According to transition-state theory on r2SCAN+rVV10 (no better than guessing on published processes), the initial uptake of tricarbonyl(trimethylenemethane)ruthenium with no inhibitor on bare TiN(100) versus amorphous SiO2 with 4.1 OH per nm² (precursor at 10 Pa) (remark: this method missed its lab check on sticking probabilities; first steps on ideal surfaces, not a film's selectivity; one patch of a glass that a learned potential made; the reference surface relaxed to a lower form; the slab has a lower form; this approach missed its lab check on selectivity) has a log₁₀(r(TiN(100))/r(SiO2)), T = 150 °C of 7.2.